Relaxed structures from a DFT study of As substituting for Si at the coincidence interface of B20 CoSi(001) with N-terminated TiN(111)

They can include metastable forms and reference structures, such as a clean host or a free molecule. Learned potentials proposed many of the starting structures, and made any amorphous part.

A slab (AsCo72N60Si71Ti45, net moment 2.5 μB), relaxed in r2SCAN with the first 54 atoms held:
249
Lattice="8.7644 0 0 -4.3822 13.1466 0 0 0 33.54" pbc="T T F"
Ti 0.09 1.75 12.358
Ti 4.493 4.379 12.439
Ti 5.977 6.956 12.363
Ti 0.124 12.297 12.391
Ti 3.074 1.722 12.526
Ti 6.015 1.684 12.485
Ti -1.369 4.309 12.524
Ti 1.597 4.384 12.499
Ti 3.064 6.923 12.493
Ti 0.034 7.047 12.517
Ti 1.582 9.596 12.526
Ti 4.477 9.56 12.533
Ti -2.784 12.291 12.535
Ti -1.312 9.662 12.608
Ti 3.059 12.15 12.653
N 1.532 2.603 13.435
N 5.948 5.239 13.408
N 1.576 13.132 13.424
N 3.077 0.031 13.474
N 4.574 2.638 13.506
N 7.462 2.602 13.509
N 3.011 5.203 13.504
N 0.084 5.272 13.478
N 4.559 7.703 13.53
N 0.142 0.105 13.58
N -1.406 7.953 13.558
N 3.033 10.432 13.644
N 0.186 10.664 13.57
N 1.567 7.877 13.677
N -2.846 10.471 13.704
Co 2.188 0.262 15.104
Si 5.294 2.733 15.118
Si 1.304 2.799 15.143
Si 5.327 7.133 15.095
Co -2.133 9.058 15.113
Co 2.132 9.245 15.105
Si 0.887 11.247 15.142
Co 6.234 0.248 15.21
Si -0.209 4.94 15.222
Co 2.172 4.979 15.244
Co 6.237 5.01 15.233
Si 1.281 7.085 15.272
Si -3.098 11.272 15.275
Si 8.546 0.301 15.36
Co 7.627 2.656 15.5
Co 3.392 11.308 16.004
Si 4.17 0.264 16.083
Si 4.188 4.735 16.123
Si -0.113 9.065 16.114
Si 4.215 9.076 16.132
Co -0.956 6.961 16.166
Co 3.294 2.582 16.253
Co 3.347 6.999 16.317
Co -1.056 11.274 16.318
N 0.122 0.021 6.531
N 3.042 0.026 6.529
N 5.964 0.025 6.524
N 1.582 2.661 6.505
N 4.502 2.661 6.503
N 7.426 2.661 6.5
N 0.123 5.304 6.514
N 3.039 5.303 6.512
N 5.963 5.306 6.503
N -1.339 7.935 6.531
N 1.583 7.93 6.54
N 4.499 7.934 6.536
N -2.802 10.549 6.549
N 0.122 10.549 6.544
N 3.043 10.546 6.552
Ti 1.579 0.946 7.275
Ti 4.505 0.944 7.272
Ti 7.427 0.946 7.271
Ti 0.122 3.581 7.26
Ti 3.042 3.582 7.263
Ti 5.963 3.582 7.252
Ti -1.34 6.212 7.279
Ti 1.581 6.21 7.294
Ti 4.503 6.208 7.279
Ti -2.804 8.829 7.311
Ti 0.122 8.83 7.309
Ti 3.042 8.832 7.323
Ti -1.34 11.456 7.306
Ti 1.583 11.458 7.309
Ti 4.502 11.454 7.323
N 0.121 1.744 8.816
N 3.042 1.745 8.82
N 5.964 1.741 8.814
N -1.342 4.372 8.8
N 1.583 4.37 8.813
N 4.5 4.38 8.802
N 0.119 7.014 8.837
N 3.034 7.011 8.837
N 5.969 7.016 8.82
N 0.123 12.251 8.842
N 3.046 12.251 8.844
N -1.337 9.64 8.859
N 1.577 9.632 8.869
N 4.504 9.639 8.858
N -2.802 12.255 8.855
Ti 3.027 0 9.935
Ti 1.578 2.637 9.912
Ti 4.504 2.636 9.935
Ti 7.42 2.665 9.882
Ti 3.038 5.276 9.928
Ti 5.96 5.293 9.919
Ti 1.61 13.14 9.945
Ti 0.119 5.291 9.973
Ti -1.337 7.916 9.954
Ti 1.584 7.895 10.007
Ti 4.485 7.901 9.986
Ti -2.807 10.496 10.02
Ti 0.127 10.52 9.97
Ti 3.053 10.496 10.022
Ti -4.267 13.12 9.984
N 0.106 3.502 11.142
N 5.969 3.494 11.139
N 1.592 0.863 11.187
N 4.505 0.898 11.166
N 7.428 0.865 11.156
N 3.038 3.496 11.169
N -1.326 6.144 11.161
N 1.559 6.131 11.203
N 4.488 6.108 11.163
N -2.799 8.778 11.224
N 0.11 8.78 11.246
N -1.351 11.396 11.216
N 1.608 11.383 11.21
N 3.036 8.729 11.258
N 4.5 11.371 11.272
Co 1.008 1.594 17.076
Co 5.558 1.696 17.28
Si 6.505 3.891 17.302
Si 1.96 3.914 17.407
Co 1.144 6.014 17.408
Si -2.329 8.254 17.446
Co -3.235 10.38 17.395
Co 1.186 10.422 17.413
Si 2.045 12.641 17.382
Si -2.401 12.691 17.406
Co 5.551 6.049 17.459
Si 2.024 8.309 17.489
Si 7.748 1.694 18.06
Si -0.957 6.026 18.231
Si 3.407 1.665 18.255
Co -0.116 3.78 18.348
Co 4.329 3.82 18.326
Si 3.412 6.059 18.33
Si -0.956 10.438 18.342
Si 3.385 10.485 18.255
Co -0.092 12.606 18.333
Co 4.275 12.583 18.309
Co -0.088 8.192 18.352
Co 4.299 8.221 18.368
Co 6.478 0.378 19.544
Co 2.06 0.374 19.568
Si 1.198 2.478 19.606
Si 5.616 2.481 19.59
Co 2.075 4.724 19.583
Co 6.478 4.723 19.553
Co -2.299 9.125 19.612
Co 2.082 9.142 19.623
Si -3.173 11.276 19.65
Si 1.217 6.875 19.662
Si 5.61 6.881 19.665
Si 1.219 11.287 19.651
Si 8.595 0.326 20.432
Si 4.223 0.319 20.453
Co 3.344 2.542 20.477
Co 7.72 2.558 20.484
Si -0.153 4.687 20.458
Si 4.228 4.681 20.461
Co -1.026 6.92 20.517
Co 3.354 6.931 20.526
Si -0.157 9.072 20.488
Si 4.223 9.089 20.485
Co -1.027 11.324 20.528
Co 3.353 11.327 20.512
Co 1.157 1.633 21.773
Co 5.549 1.629 21.764
Si 2.031 3.864 21.826
Si 6.418 3.864 21.834
Co 1.164 6.01 21.794
Co 5.547 6.003 21.785
Si -2.343 8.257 21.848
Si 2.037 8.26 21.849
Co -3.217 10.405 21.798
Co 1.158 10.408 21.8
Si -2.357 12.643 21.834
Si 2.035 12.646 21.83
Si 3.404 1.682 22.632
Si 7.785 1.679 22.635
Si -0.974 6.059 22.648
Co -0.11 3.821 22.697
Co 4.272 3.82 22.692
Si 3.409 6.062 22.651
Co -0.105 8.208 22.712
Co 4.277 8.213 22.714
Si -0.978 10.452 22.673
Si 3.406 10.454 22.656
Co -0.11 12.588 22.713
Co 4.274 12.594 22.704
Co 2.094 0.373 23.978
Co 6.472 0.371 23.98
Si 1.203 2.512 24.033
Si 5.585 2.509 24.037
Co 2.095 4.75 23.973
Co 6.478 4.75 23.974
Si 1.209 6.891 24.047
Si 5.587 6.887 24.045
Co -2.283 9.135 23.994
Co 2.096 9.141 23.987
Si -3.173 11.273 24.063
Si 1.203 11.278 24.065
Si 4.22 0.316 24.855
Si 8.598 0.313 24.857
Co 3.337 2.539 24.861
Co 7.717 2.537 24.864
Si -0.159 4.684 24.856
Si 4.219 4.685 24.854
Co -1.04 6.91 24.871
Co 3.341 6.917 24.872
Si -0.159 9.07 24.866
Si 4.224 9.076 24.875
Co -1.04 11.294 24.944
Co 3.344 11.295 24.88
Co 1.189 1.63 26.137
Co 5.578 1.611 26.145
Co 1.195 5.986 26.145
Co 5.573 5.972 26.144
Co -3.175 10.367 26.18
Co 1.196 10.37 26.165
Si 2.075 3.848 26.415
Si 6.455 3.837 26.417
Si -2.339 8.18 26.36
Si 2.072 8.213 26.41
Si 2.081 12.621 26.395
Si -2.333 12.666 26.357
Si 3.433 1.644 27.034
Si 7.818 1.619 27.031
Co -0.122 3.782 26.982
Co 4.261 3.79 26.983
Si -0.95 5.971 27.03
Si 3.432 5.987 27.034
Co -0.131 8.137 26.983
Co 4.254 8.155 26.995
Co -0.115 12.608 26.998
Co 4.26 12.559 26.986
Si 3.442 10.374 27.053
As -0.904 10.389 27.311

A slab (AsCo72N60Si71Ti45, net moment 1.7 μB), relaxed in r2SCAN with the first 54 atoms held:
249
Lattice="8.7644 0 0 -4.3822 13.1466 0 0 0 33.54" pbc="T T F"
Ti 0.09 1.75 12.358
Ti 4.493 4.379 12.439
Ti 5.977 6.956 12.363
Ti 0.124 12.297 12.391
Ti 3.074 1.722 12.526
Ti 6.015 1.684 12.485
Ti -1.369 4.309 12.524
Ti 1.597 4.384 12.499
Ti 3.064 6.923 12.493
Ti 0.034 7.047 12.517
Ti 1.582 9.596 12.526
Ti 4.477 9.56 12.533
Ti -2.784 12.291 12.535
Ti -1.312 9.662 12.608
Ti 3.059 12.15 12.653
N 1.532 2.603 13.435
N 5.948 5.239 13.408
N 1.576 13.132 13.424
N 3.077 0.031 13.474
N 4.574 2.638 13.506
N 7.462 2.602 13.509
N 3.011 5.203 13.504
N 0.084 5.272 13.478
N 4.559 7.703 13.53
N 0.142 0.105 13.58
N -1.406 7.953 13.558
N 3.033 10.432 13.644
N 0.186 10.664 13.57
N 1.567 7.877 13.677
N -2.846 10.471 13.704
Co 2.188 0.262 15.104
Si 5.294 2.733 15.118
Si 1.304 2.799 15.143
Si 5.327 7.133 15.095
Co -2.133 9.058 15.113
Co 2.132 9.245 15.105
Si 0.887 11.247 15.142
Co 6.234 0.248 15.21
Si -0.209 4.94 15.222
Co 2.172 4.979 15.244
Co 6.237 5.01 15.233
Si 1.281 7.085 15.272
Si -3.098 11.272 15.275
Si 8.546 0.301 15.36
Co 7.627 2.656 15.5
Co 3.392 11.308 16.004
Si 4.17 0.264 16.083
Si 4.188 4.735 16.123
Si -0.113 9.065 16.114
Si 4.215 9.076 16.132
Co -0.956 6.961 16.166
Co 3.294 2.582 16.253
Co 3.347 6.999 16.317
Co -1.056 11.274 16.318
N 0.122 0.021 6.531
N 3.042 0.026 6.529
N 5.964 0.025 6.524
N 1.582 2.661 6.505
N 4.502 2.661 6.503
N 7.426 2.661 6.5
N 0.123 5.304 6.514
N 3.039 5.303 6.512
N 5.963 5.305 6.503
N -1.339 7.934 6.531
N 1.583 7.93 6.54
N 4.499 7.934 6.536
N -2.802 10.549 6.549
N 0.122 10.549 6.544
N 3.043 10.546 6.552
Ti 1.579 0.946 7.276
Ti 4.505 0.943 7.272
Ti 7.427 0.946 7.271
Ti 0.122 3.581 7.26
Ti 3.042 3.582 7.263
Ti 5.963 3.582 7.252
Ti -1.34 6.212 7.279
Ti 1.58 6.21 7.294
Ti 4.503 6.208 7.28
Ti -2.804 8.829 7.312
Ti 0.122 8.829 7.309
Ti 3.042 8.831 7.323
Ti -1.34 11.455 7.306
Ti 1.583 11.458 7.309
Ti 4.502 11.454 7.323
N 0.121 1.744 8.816
N 3.042 1.745 8.82
N 5.964 1.741 8.814
N -1.342 4.372 8.8
N 1.583 4.37 8.813
N 4.5 4.38 8.802
N 0.119 7.014 8.837
N 3.034 7.011 8.837
N 5.969 7.016 8.82
N 0.123 12.251 8.842
N 3.047 12.251 8.844
N -1.337 9.64 8.859
N 1.577 9.632 8.869
N 4.504 9.639 8.858
N -2.802 12.255 8.854
Ti 3.028 -0.001 9.935
Ti 1.578 2.637 9.912
Ti 4.504 2.636 9.935
Ti 7.42 2.665 9.882
Ti 3.038 5.276 9.928
Ti 5.96 5.293 9.919
Ti 1.61 13.14 9.945
Ti 0.119 5.291 9.973
Ti -1.337 7.916 9.954
Ti 1.584 7.895 10.007
Ti 4.485 7.901 9.986
Ti -2.807 10.496 10.02
Ti 0.126 10.52 9.97
Ti 3.053 10.496 10.022
Ti -4.267 13.119 9.984
N 0.106 3.502 11.142
N 5.969 3.494 11.139
N 1.592 0.863 11.187
N 4.505 0.898 11.166
N 7.428 0.865 11.156
N 3.038 3.496 11.169
N -1.326 6.144 11.161
N 1.559 6.131 11.203
N 4.488 6.108 11.163
N -2.799 8.778 11.224
N 0.11 8.78 11.246
N -1.351 11.396 11.216
N 1.608 11.383 11.21
N 3.036 8.729 11.258
N 4.5 11.371 11.272
Co 1.008 1.594 17.075
Co 5.558 1.697 17.28
Si 6.506 3.892 17.302
Si 1.96 3.914 17.408
Co 1.144 6.014 17.409
Si -2.329 8.254 17.446
Co -3.235 10.38 17.394
Co 1.186 10.422 17.413
Si 2.045 12.641 17.381
Si -2.401 12.691 17.404
Co 5.551 6.049 17.46
Si 2.024 8.309 17.49
Si 7.748 1.696 18.059
Si -0.956 6.026 18.232
Si 3.409 1.666 18.255
Co -0.115 3.781 18.349
Co 4.329 3.821 18.327
Si 3.412 6.058 18.331
Si -0.956 10.437 18.341
Si 3.385 10.484 18.255
Co -0.092 12.606 18.333
Co 4.275 12.584 18.307
Co -0.088 8.191 18.353
Co 4.299 8.22 18.368
Co 6.478 0.38 19.542
Co 2.06 0.375 19.565
Si 1.2 2.479 19.604
Si 5.618 2.483 19.591
Co 2.076 4.724 19.585
Co 6.479 4.723 19.556
Co -2.299 9.124 19.612
Co 2.081 9.142 19.624
Si -3.173 11.275 19.647
Si 1.219 11.287 19.65
Si 1.216 6.874 19.664
Si 5.611 6.881 19.667
Si 8.595 0.328 20.426
Si 4.222 0.321 20.451
Co 3.342 2.544 20.478
Co 7.724 2.559 20.487
Si -0.151 4.687 20.461
Si 4.228 4.681 20.464
Co -1.025 6.92 20.52
Co 3.353 6.929 20.528
Si -0.158 9.072 20.489
Si 4.221 9.087 20.483
Co -1.026 11.322 20.525
Co 3.353 11.329 20.512
Co 1.153 1.63 21.776
Co 5.549 1.634 21.763
Si 2.032 3.864 21.831
Si 6.421 3.866 21.838
Co 1.163 6.009 21.8
Co 5.548 6.003 21.787
Si -2.343 8.256 21.849
Si 2.034 8.259 21.85
Co -3.221 10.402 21.795
Co 1.155 10.41 21.799
Si -2.356 12.642 21.824
Si 2.034 12.651 21.827
Si 3.409 1.686 22.633
Si 7.784 1.682 22.637
Co -0.106 3.819 22.705
Co 4.274 3.82 22.698
Si -0.973 6.059 22.653
Si 3.409 6.059 22.654
Co -0.107 8.211 22.718
Co 4.276 8.211 22.713
Si -0.982 10.455 22.673
Si 3.405 10.455 22.653
Co -0.114 12.591 22.708
Co 4.278 12.601 22.697
Co 2.092 0.382 23.949
Co 6.473 0.373 23.979
Si 5.59 2.51 24.04
Co 2.099 4.744 23.98
Co 6.48 4.75 23.981
Co -2.285 9.135 23.993
Co 2.094 9.142 23.985
Si 1.205 2.506 24.057
Si 1.209 6.889 24.054
Si 5.591 6.891 24.05
Si -3.18 11.27 24.051
Si 1.197 11.284 24.061
Si 4.225 0.317 24.863
Si 8.591 0.314 24.855
Co 3.341 2.532 24.878
Co 7.726 2.534 24.869
Si -0.157 4.686 24.86
Si 4.226 4.691 24.86
Co -1.04 6.913 24.876
Co 3.344 6.915 24.87
Si -0.163 9.073 24.869
Si 4.223 9.07 24.867
Co -1.068 11.328 24.919
Co 3.348 11.301 24.873
Co 5.585 1.614 26.145
Co 1.205 5.976 26.148
Co 1.204 1.58 26.167
Co 5.588 5.986 26.15
Co -3.184 10.344 26.18
Co 1.201 10.362 26.151
Si 2.084 3.837 26.426
Si 6.466 3.846 26.41
Si -2.307 8.206 26.426
Si 2.079 8.207 26.416
Si 2.07 12.612 26.404
As -2.308 12.557 26.774
Si 7.803 1.62 27.03
Co -0.112 3.773 26.982
Co 4.279 3.816 26.994
Si -0.936 5.972 27.036
Si 3.442 5.997 27.038
Co -0.108 8.131 26.993
Co 4.261 8.16 26.992
Si 3.412 10.354 27.023
Co 4.212 12.549 26.998
Co -0.09 12.552 27.021
Si 3.484 1.684 27.052
Si -0.895 10.306 27.055
